r2SCAN meta-GGA gives CaGeSi (R-3m) a n(Ge 4s) per atom summed over filled states of 1.5, a centre of gravity of the occupied Ge 4s states with respect to the Fermi energy of -8.65 eV, a n(Ge 4p) per atom summed over filled states of 3.1, a centre of gravity of the occupied Ge 4p states with respect to the Fermi energy of -2.99 eV, a n(Si 3p) per atom summed over filled states of 3.2 and a centre of gravity of the occupied Si 3p states with respect to the Fermi energy of -3.90 eV.
r2SCAN+rVV10 gives C14H8Br6 (P-1, #2) an energy above the ground-state hull of 163 meV/atom, a cohesion energy of 4.81 eV per atom and a D_calc of 2.73 g/cm³.
r2SCAN+U gives CrVMoO6 (P42nm) a magnetic polarization J of 0.63 T.
r2SCAN meta-GGA gives Ba3NiON2 (P4/mmm, #123) a shear modulus of 30.2 GPa, a Young's modulus E of 78.8 GPa, a Poisson ratio of 0.31, a D_calc of 5.71 g/cm³, a bulk modulus of 67.1 GPa and a Ranganathan–Ostoja-Starzewski anisotropy index of 0.51.
r2SCAN meta-GGA predicts that Li3Ge3P7 (P21/m, #11) has a me* (4° from [100]) of 0.22 mₑ, an effective mass of electrons along the crystallographic b axis of 0.47 mₑ and an electron effective mass in a direction tilted 4 degrees from the perpendicular to the ab plane of 0.84 mₑ.
r2SCAN+rVV10 gives LaC (C2/m) a principal EFG component Vzz at the La site of -11.0 ×10²¹ V/m², an EFG asymmetry (La) of 0.99, an unsigned quadrupole coupling constant (QCC) of La of 54.9 MHz, a La NQR frequency ν_NQR (highest line) of 10.5 MHz, a principal EFG component Vzz at the C site of -4.13 ×10²¹ V/m² and an EFG asymmetry (C) of 0.10.
r2SCAN meta-GGA predicts that SrPt2Al3 (C2/m) has a hyperbolic window width of 0.00 eV and an avg. Im ε_inter for λ from 800 to 2500 nm of 47.
r2SCAN meta-GGA gives PbAl12O19 (P63/mmc) a computed SOC-corrected minimum direct gap of 4.56 eV.
r2SCAN+SOC predicts that CsKSeO3 (P-3m1, #164) has a r2SCAN+SOC band gap of 4.65 eV.
r2SCAN meta-GGA gives Hf3PtC (Cmcm, #63) an optical absorption per unit volume of a small spherical particle in water between 400 and 700 nm of 20 μm²/μm³ and an optical absorption per unit volume of a small spherical particle in water between 700 and 1350 nm of 4.8 μm²/μm³.
r2SCAN+rVV10 shifted to the HSE06 gap predicts that CsLuSe2 (R-3m, #166) has an absorption threshold for vertical transitions at α = 1 μm⁻¹ of 3.41 eV, a computed offset of the absorption onset above the band gap of 0.84 eV, an absorption threshold for vertical transitions at α = 10 μm⁻¹ of 3.51 eV, a 589 nm absorption coefficient due to k-conserving transitions of 0.00 per μm and a theoretical maximum power conversion efficiency of a 0.5 μm thick solar cell from direct absorption of 1.2 %.
r2SCAN+U shifted to the HSE06 gap predicts that Y3Fe2Ga3O12 garnet has a static refractive index n(0) of 1.97, an ion-clamped dielectric constant of 3.87, a real part of the complex refractive index at 589 nm of 2.01, an Abbe no. of 31, an absorption threshold for vertical transitions at α = 1 μm⁻¹ of 4.17 eV and a computed offset of the absorption onset above the band gap of 0.11 eV.
r2SCAN meta-GGA predicts that BaTa2O6 (Pmma, #51) has a principal EFG component Vzz at the Ba site of 5.14 ×10²¹ V/m², an EFG asymmetry (Ba) of 0.85, an unsigned quadrupole coupling constant (QCC) of Ba of 29.3 MHz, a Ba NQR frequency ν_NQR (highest line) of 16.3 MHz, a principal EFG component Vzz at the Ta site of 17.5 ×10²¹ V/m² and an EFG asymmetry (Ta) of 0.38.
r2SCAN meta-GGA predicts that Cu3SiS4 (I-42m, #121) has an unscreened intraband plasma energy of 2.59 eV, a smallest principal value of unscreened ħω_p of 2.49 eV, a lowest bulk plasmon energy of 1.34 eV, a width Δ(ħω) of the transparency band above the plasmon of 0.00 eV, a solar absorptance αs (opaque) of 72 % and a T_lum (film thickness 10 nm) of 89 %.
r2SCAN+rVV10 predicts that Y4As3Te (P63/mmc, #194) has a heat of formation of -1.82 eV per atom.
r2SCAN meta-GGA predicts that CaNbPd6 (P4/mmm) has a nearest-neighbour Nb–Pd distance of 2.74 Å, a dNN(Pd–Pd) of 2.74 Å and a nearest-neighbour Ca–Pd distance of 2.83 Å.